otherwise hydrogen-terminated Si(001) 2x1 surface with rebonded SB-type steps, reaction SiH2Cl2(g) → SiH2Cl* + Cl* (dissociative adsorption) at two neighbouring rebonded atoms at a step's foot (bare Ge and bare Ge), cell cross-section 4.73 nm² parallel to the surface by RPBE//r2SCAN+rVV10 (remark: not checked against measurements) -> reactant adsorption energy (negative if bound) 0.00 eV, reaction energy relative to the separated reactants -1.19 eV
amorphous In2O3, In atom (bonded to 6 O; 3.76 Å from the defect) at interstitial H (charge -1; as a hydroxyl; nearest metals In at 2.6 Å, In at 2.6 Å, In at 2.8 Å, In at 2.9 Å and In at 3.0 Å) by r2SCAN (remark: not checked against measurements; a learned potential made the glass; it may ionize in a larger cell; metals trap two of the electrons, and in HSE06 such forms are almost never as stable as charge +1; includes a lasting rearrangement of the glass; without the cell's charged background, about 0.2 eV higher per unit of positive charge; with the core hole its sign may differ) -> In 1s binding energy shift in the initial-state approximation, relative to the In mean in the pristine film 0.36 eV, defect-induced initial-state shift in the In 1s binding energy of the same atom 0.09 eV
diamond cubic Si (space group Fd-3m, #227), Cl_Si by r2SCAN with HSE06 band edges (remark: a charge may not be stable) -> ε(2+/1+) − Ev 0.21 eV, Ec − ε(2+/1+) 0.93 eV
Na2Ca2Ta3O10 (space group I4/mmm, #139), structure optimized with r2SCAN by LAK + Boltzmann transport with a constant mean free path (remark: the same calculation in r2SCAN missed its lab check; the mean Hall coefficient's sign depends on the scattering that is assumed; may not be converged; so anisotropic that a polycrystal's value can lie far from the mean; numerically unsure, as it hardly conducts in one direction) -> ordinary RH (B ∥ a, B → 0, 295 K) -34.2 ×10⁻¹⁰ m³/C, ordinary Hall coefficient R0 in the low-field limit (T = 295 K, H ∥ c, negative for electrons) -13.9 ×10⁻¹⁰ m³/C, orientation-averaged normal Hall coefficient at 295 K (low field, negative for n-type conduction) -27.5 ×10⁻¹⁰ m³/C